- diamond (carbon), nitrogen-sulfur pair (N(C)–S(C)), charge 0, spin 1/2, about Cs symmetry, nucleus: C with 4 C at 1.51 to 1.55 Å, 3.95 Å from the atom with the most spin: PBEsol on HSE06 geometries (remark: this charge is never the stable one) isotropic HFCC for ¹³C 38.4 MHz, dipolar part of the ¹³C hyperfine interaction, (A∥ − A_iso)/2 0.96 MHz, net unpaired spin inside the atomic Voronoi polyhedron 0.013 electrons
- 4H-silicon carbide (space group P6_3mc, No. 186), substitutional vanadium impurity at the silicon site next to a carbon interstitial, 4H polytype, charge 0, spin 1/2, on the quasi-cubic site of Si, about Cs symmetry, nucleus: C with 1 C at 1.34 Å, 2 Si at 1.85 Å and 1 V at 2.04 Å, 2.04 Å from the atom with the most spin: r2SCAN on HSE06 geometries (remark: in a test radical the isotropic part was over 25% off the all-electron value) isotropic HFCC for ¹³C -15.4 MHz, dipolar part of the ¹³C hyperfine interaction, (A∥ − A_iso)/2 7.96 MHz
- HfZrO4 (space group Pc), C on O's site next to Y on Hf's site, polar orthorhombic phase, Hf and Zr in alternate (001) planes, charge 0, spin 1/2, on the O site with 2 Hf and 2 Zr at a mean 2.19 Å, about C1 symmetry, nucleus: C with 1 O at 1.43 Å, 2 Zr at 2.22 to 2.25 Å, 1 Hf at 2.41 Å and 1 Y at 2.61 Å, part of the defect and with the most spin: DD-PBE0 on HSE06 geometries (remark: this charge is never the stable one) isotropic HFCC for ¹³C 56.3 MHz, dipolar part of the ¹³C hyperfine interaction, (A∥ − A_iso)/2 63.2 MHz, net unpaired spin inside the atomic Voronoi polyhedron 0.652 electrons
- baddeleyite (zirconium dioxide), carbon-calcium pair (C(O)–Ca(Zr)), charge -1, spin 1/2, on the O site with 3 Zr at a mean 2.09 Å, about C1 symmetry, nucleus: C with 1 O at 1.44 Å and 2 Zr at 2.15 to 2.25 Å, part of the defect and with the most spin: r2SCAN on HSE06 geometries (remark: in a test radical the isotropic part was over 25% off the all-electron value) isotropic HFCC for ¹³C 141 MHz, dipolar part of the ¹³C hyperfine interaction, (A∥ − A_iso)/2 63.1 MHz
- cubic indium(III) oxide, carbon-titanium pair (C(O)–Ti(In)), charge +2, spin 1/2, on the In site with 6 O at a mean 2.19 Å, about C1 symmetry, nucleus: C with 1 O at 1.37 Å, 1 Ti at 1.99 Å and 2 In at 2.40 to 2.46 Å, part of the defect and with the most spin: HSE isotropic HFCC for ¹³C 41.0 MHz, dipolar part of the ¹³C hyperfine interaction, (A∥ − A_iso)/2 48.3 MHz, net unpaired spin inside the atomic Voronoi polyhedron 0.572 electrons, N_s↑ − N_s↓ in the atom's PAW sphere 0.015 electrons, atomic p spin population ρ_p (PAW sphere) 0.267 electrons
- cubic boron nitride, carbon-vacancy pair (C(B)–V(B)), charge 0, spin 1, about Cs symmetry, nucleus: C with 4 N at 1.40 to 1.53 Å, part of the defect, 4.04 Å from the atom with the most spin: DD-PBE0 on HSE06 geometries isotropic HFCC for ¹³C -0.14 MHz, dipolar part of the ¹³C hyperfine interaction, (A∥ − A_iso)/2 0.39 MHz, net unpaired spin inside the atomic Voronoi polyhedron 0.000 electrons
- aluminum nitride (AlN), carbon-oxygen pair (C(N)–O(N)), charge +1, spin 1/2, about C1 symmetry, nucleus: C with 4 Al at 1.91 to 2.04 Å, part of the defect and with the most spin: r2SCAN on HSE06 geometries (remark: in a test radical the isotropic part was over 25% off the all-electron value) isotropic HFCC for ¹³C 62.4 MHz, dipolar part of the ¹³C hyperfine interaction, (A∥ − A_iso)/2 55.0 MHz
- beta-gallium(III) oxide, carbon-calcium pair (C(O)–Ca(Ga)), charge 0, spin 1/2, on the O site with 3 Ga at a mean 1.91 Å and the Ga site with 6 O at a mean 2.00 Å, about C1 symmetry, nucleus: C with 1 O at 1.42 Å, 2 Ga at 1.95 to 2.06 Å and 1 Ca at 2.58 Å, part of the defect and with the most spin: r2SCAN on HSE06 geometries (remark: in a test radical the isotropic part was over 25% off the all-electron value) isotropic HFCC for ¹³C 163 MHz, dipolar part of the ¹³C hyperfine interaction, (A∥ − A_iso)/2 70.0 MHz
- alpha-aluminum oxide, carbon-magnesium pair (C(Al)–Mg(Al)), charge -1, spin 1/2, about C1 symmetry, nucleus: C with 3 O at 1.37 to 1.41 Å, part of the defect and with the most spin: DD-PBE0 on HSE06 geometries isotropic HFCC for ¹³C 540 MHz, dipolar part of the ¹³C hyperfine interaction, (A∥ − A_iso)/2 83.2 MHz, net unpaired spin inside the atomic Voronoi polyhedron 0.720 electrons